- Cs4Mn5Fe3As8 [C222]: DFT-r2SCAN formation energy -0.6 eV/atom
- YZnSb2 [P4/nmm], spin-restricted: DFT-r2SCAN formation energy -0.6 eV/atom
- Ba2NiC2Te [P2/c]: r2SCAN+rVV10 formation energy -0.8 eV/atom
- Hf3Cd [R3m]: DFT-r2SCAN formation energy 0.0 eV/atom
- Ti2MoGe6 [C222]: DFT-r2SCAN formation energy -0.3 eV/atom
- Co3ScSnO8 [R-3m], spin-restricted: r2SCAN+U formation energy -1.8 eV/atom
- Bi2Ge2Te3Se2 [P-3m1]: r2SCAN+D4 formation energy -0.2 eV/atom
- BaCa2Br6 [P-31m]: r2SCAN+rVV10 formation energy -2.3 eV/atom
- bismuth metasilicate (Bi2SiO5) [C2], spin-restricted: DFT-r2SCAN formation energy -2.0 eV/atom
- WB6 [Pnnm]: DFT-PBE formation energy 0.3 eV/atom
- Ba2BiNiO6 [R-3m]: r2SCAN+U formation energy -1.9 eV/atom
- Rb2HfOF4 [P4/mmm]: r2SCAN+rVV10 formation energy -3.5 eV/atom
- Na2Sc2Sb2O [I4/mmm]: r2SCAN+rVV10 formation energy -1.4 eV/atom
- magnesium pyrovanadate (Mg2V2O7) [P-31m]: DFT-r2SCAN formation energy -2.8 eV/atom; vs experiment: Mg2V2O7 (phase not stated): formation enthalpy -2842.2 kJ/mol (298 K)
- NiAs-type manganese antimonide: DFT-PBE formation energy 0.0 eV/atom; vs experiment: formation enthalpy -27.2 kJ/mol, or -0.141 eV/atom (hexagonal, 298 K)
- Sb2SeS2 [C2]: r2SCAN+rVV10 formation energy -0.3 eV/atom